{"formula": "monoclinic Cu₂GeS₃", "sg": "Cc, No. 9", "xc": "strained cells' levels (r2SCAN, without spin-orbit coupling)", "deformation potential constant E_1 for electrons [eV]": 6.3}